Calculated properties

With r2SCAN+rVV10, we obtain for a bilayer of α-In2Se3-type In2S3 (fourfold side up) on α-In2Se3-type In2S3 (fourfold side down) in AbBcA AcBbA stacking (with -2% biaxial strain applied, stacking notation starts at the bottom, capitals mark anions) (remark: not checked against measurements; a layer's own planes slip at some shifts, so it may keep its form only by symmetry) an energy measured from that of the AbBcA BaCcB stacking sequence of 84.27 meV per unit cell and a vertical distance between the nearest atomic planes of adjacent layers of 3.756 Å.